Computed values

When LiFeI4 (P2/m) (spins alternating (010) planes) is calculated with HSE06 hybrid DFT, the total magnetic moment per atom is 0.0 Bohr magnetons per atom.